Calculated properties

r2SCAN+rVV10 gives the reaction AsH3(g) → AsH2* + H* (dissociative adsorption; AsH2 goes to the Al atom and H to the As atom) at two bonded surface atoms (bare Al and bare As) on bare AlAs(110) (1.36 nm² surface cell) a As-Al distance at the transition state (a bond that the reaction forms) of 2.55 Å, a H-As distance at the transition state (a bond that the reaction forms) of 1.80 Å, a As-H distance at the transition state (a bond that the reaction breaks) of 2.09 Å and a lower bound on the transition state's imaginary frequency of 478 cm-1.